titanium(IV) oxide (#227), substitutional Ga impurity at the Ti site (GaTi), 1 in 8 by PBE -> net spin moment of the cell 1 μB, largest spin moment on one atom 0.090 μB
Mg3SeTe2 (#186), substitutional In impurity at the Mg site (InMg) (next to 1 Se and 3 Te), 1 in 18 by r²SCAN (remark: doubtful) -> net spin moment of the cell 0.333 μB, largest spin moment on one atom 0.080 μB
α-LiH2N (I-4), C substituting for N, 25% C by LDA -> net spin moment of the cell 1 μB, largest spin moment on one atom 0.389 μB
MgSiP2O8 (#38), neutral vacancy on the P sublattice (VP) (site 1 of 2), 24-atom cell by PBEsol (remark: doubtful: the moment doesn't fit the electron count, so bands are partly filled on this k-mesh) -> net spin moment of the cell 1.997 μB, largest spin moment on one atom 0.754 μB
MgTiN2 (#62), substitutional S impurity at the N site (SN) (next to 2 Mg and 3 Ti), 1 in 16 by PBE (remark: doubtful) -> net spin moment of the cell 0.252 μB, largest spin moment on one atom 0.047 μB
GeSi3 (#156), substitutional P impurity at the Ge site (PGe) (site 3 of 3), 1 in 9 by PBEsol (remark: doubtful) -> net spin moment of the cell 0.421 μB, largest spin moment on one atom 0.020 μB
Ge3Si (#156), substitutional As impurity at the Si site (AsSi) (site 3 of 3), 1 in 9 by PBE (remark: doubtful) -> net spin moment of the cell 0.353 μB, largest spin moment on one atom 0.024 μB
In4Ga2P3As3 (#1), neutral vacancy on the In sublattice (VIn) (site 4 of 4), 24-atom cell by r²SCAN (remark: doubtful: the moment doesn't fit the electron count, so bands are partly filled on this k-mesh) -> net spin moment of the cell 1.556 μB, largest spin moment on one atom 0.278 μB
zincblende scandium(III) nitride, substitutional Cd impurity at the Sc site (CdSc), 1 in 16 by mBJ -> net spin moment of the cell 1 μB, largest spin moment on one atom 0.171 μB
β-NaFeO2-type magnesium silicon nitride, neutral vacancy on the Mg sublattice (VMg), 32-atom cell by r²SCAN -> net spin moment of the cell 2 μB
wolframite-type manganese(II) molybdate, substitutional W impurity at the Mo site (WMo), 1 in 4 by RPBE+U -> net spin moment of the cell 0.000 μB, largest spin moment on one atom 4.548 μB
spinel zinc gallium oxide (#227), substitutional N impurity at the O site (NO), 12.5% N by r²SCAN -> net spin moment of the cell 1 μB, largest spin moment on one atom 0.455 μB
In2Ga2AlP5 (#8), neutral vacancy on the P sublattice (VP) (next to 1 Al and 3 In), 30-atom cell by PBE (remark: doubtful: the moment doesn't fit the electron count, so bands are partly filled on this k-mesh) -> net spin moment of the cell 0.594 μB, largest spin moment on one atom 0.046 μB
silicon(IV) oxide (#182), substitutional N impurity at the O site (NO) (site 2 of 2), 1 in 24 by PBE -> net spin moment of the cell 1 μB, largest spin moment on one atom 0.475 μB
bismuth oxyselenide (#139), substitutional Sb impurity at the Se site (SbSe), 1 in 5 by PBE (remark: doubtful) -> net spin moment of the cell 0.996 μB, largest spin moment on one atom 0.182 μB
Mo2S2SeTe (#156), neutral vacancy on the Te sublattice (VTe), 24-atom cell by PBE+D3(BJ) (remark: doubtful) -> net spin moment of the cell 0.123 μB, largest spin moment on one atom 0.038 μB